At the BEEF-vdW level, W_Ta in Ta2Pd9Zn [P4/mmm] (1 in 8) shows a DOS near E_F (about ±0.4 eV) of 0.618 states/eV per atom.
According to PBEsol, a neutral Sc vacancy in YScSb2 [P-3m1] (36-atom cell) has a DOS near E_F (about ±0.4 eV) of 0.364 states/eV per atom.
At the PBEsol level, Pd substituting for Ir in Y2IrNiAl [Imm2] (25% Pd) shows a DOS near E_F (about ±0.4 eV) of 0.751 states/eV per atom.
According to r²SCAN, Nb10MoW [C2/m] has a DOS near E_F (about ±0.4 eV) of 1.138 states/eV per atom.
According to PBEsol, Mg2Co3O8 [C2/m] has a DOS near E_F (about ±0.4 eV) of 0.578 states/eV per atom, a spin polarization near the Fermi level of -65.84 % and a maximum site-projected spin moment of 0.728 μB.
At the PBEsol level, Ir5Rh2Co7 [P3m1] shows a DOS near E_F (about ±0.4 eV) of 1.207 states/eV per atom, a spin polarization near the Fermi level of -8.13 % and a maximum site-projected spin moment of 1.770 μB.
At the HISS level, ScPdGa [P-6m2] shows a DOS near E_F (about ±0.4 eV) of 0.404 states/eV per atom.
According to PBEsol, Ta substituting for Sr in SrPd2Ge2 [I4/mmm] (1 in 5) has a DOS near E_F (about ±0.4 eV) of 0.543 states/eV per atom.
At the LDA level, H_i[0] in TiWMn4 [F-43m] (24-atom cell) shows a DOS near E_F (about ±0.4 eV) of 1.382 states/eV per atom.
At the TPSS level, Ti_Al[0] (11-fold site) in TiIrAl5 [P4/mmm] (28-atom cell) shows a DOS near E_F (about ±0.4 eV) of 0.457 states/eV per atom.
At the optPBE-vdW level, CdSn2Te3 [I4/mmm] shows a DOS near E_F (about ±0.4 eV) of 0.229 states/eV per atom.
According to optB88-vdW, La3PdSn3Ge2 [P31m] has a DOS near E_F (about ±0.4 eV) of 0.591 states/eV per atom.
According to PBEsol, Sc_Mg in hexagonal magnesium diboride (1 in 24) has a DOS near E_F (about ±0.4 eV) of 0.221 states/eV per atom.
According to r2SCAN+SOC, TiMoPd [P4/nmm] has a DOS near E_F (about ±0.4 eV) of 0.642 states/eV per atom.
According to v2-sregTM, V_Te[0] (site 1 of 8) in MgCd5Hg2Te8 [Pm] (32-atom cell) has a DOS near E_F (about ±0.4 eV) of 0.154 states/eV per atom.
According to r²SCAN, ScFeCo2C [P4/mmm] has a DOS near E_F (about ±0.4 eV) of 0.526 states/eV per atom, a spin polarization near the Fermi level of 10.81 % and a maximum site-projected spin moment of 1.081 μB.
At the r2SCAN+SOC level, SrAgAlGa5 [P4mm] shows a DOS near E_F (about ±0.4 eV) of 0.270 states/eV per atom.
At the HSE06 level, a neutral Hf-on-Ir antisite (11-fold site) in HfIr6Si4 [P-6m2] (33-atom cell) shows a DOS near E_F (about ±0.4 eV) of 0.246 states/eV per atom.
According to r²SCAN, V_C[0] (next to 3 Si and 1 W) in WSi2C3 [P3m1] (24-atom cell) has a DOS near E_F (about ±0.4 eV) of 0.346 states/eV per atom.
At the HSE06 level, Ag_Au (next to 2 Au, 2 In and 6 Ni) in Ni2Au2In [C2/c] (1 in 12) shows a DOS near E_F (about ±0.4 eV) of 0.374 states/eV per atom.
According to r2SCAN+SOC, As_Nb in AlB2-type niobium diboride (1 in 8) has a DOS near E_F (about ±0.4 eV) of 0.304 states/eV per atom.
At the rev-vdW-DF2 level, MnNiN2 [I-42d] shows a DOS near E_F (about ±0.4 eV) of 0.712 states/eV per atom.
At the HISS level, V_Si[0] (next to 3 Hf and 6 Pd) in HfPdSi [P31m] (27-atom cell) (remark: doubtful: the average over energy may be far from the value at the Fermi level itself, and can even change the other way) shows a DOS near E_F (about ±0.4 eV) of 0.234 states/eV per atom.
At the optB86b-vdW level, Pb substituting for Ge in D019 Fe3Ge [P63/mmc] (16.7% Pb) shows a DOS near E_F (about ±0.4 eV) of 0.844 states/eV per atom, a spin polarization near the Fermi level of -26.68 %, a M_tot per cell of 37.55 μB and a maximum site-projected spin moment of 2.116 μB.
At the rVV10 level, As substituting for Se (site 4 of 5) in Pt5SSe5Te4 [P3m1] (1 in 15) shows a DOS near E_F (about ±0.4 eV) of 0.375 states/eV per atom.
According to MS-B86bl, Ni4AgS8 [F-43m] has a DOS near E_F (about ±0.4 eV) of 0.496 states/eV per atom.
At the HSEsol level, V_Si[0] in Hf2AlSi2 [Immm] (30-atom cell) shows a DOS near E_F (about ±0.4 eV) of 0.286 states/eV per atom.
According to r²SCAN, PdAl4Si [I4_1/amd] has a DOS near E_F (about ±0.4 eV) of 0.250 states/eV per atom.
According to r²SCAN, MgSc2TaN4 [P2/m] has a DOS near E_F (about ±0.4 eV) of 0.151 states/eV per atom.
According to vdW-DF-cx, tetragonal SrCuO2 has a DOS near E_F (about ±0.4 eV) of 0.212 states/eV per atom.
According to HSE06, Vac_Si[0] (next to 8 Mo and 2 Si) in NbVMo8Si6 [C2] (32-atom cell) has a DOS near E_F (about ±0.4 eV) of 0.511 states/eV per atom.
At the r2SCAN+SOC level, Sn_Ge in La3Al4Ge2 [C2/m] (1 in 6) shows a DOS near E_F (about ±0.4 eV) of 0.356 states/eV per atom.